Computed values

| crystal | symmetry | system | functional | distance from the K atom to its nearest neighbour, S (charge 0) [Å] | displacement of the K atom from the lattice site (charge 0) [Å] |
|---|---|---|---|---|---|
| 2H-WS2 | P63/mmc | K on W's site | r2SCAN+rVV10 | 2.58 | 0.48 |